Simulation summary

Calculations on SnNbF6 (C2/m) with r²SCAN and HSE06 (remark: has imaginary modes) yield a static dielectric constant κ of 24.4.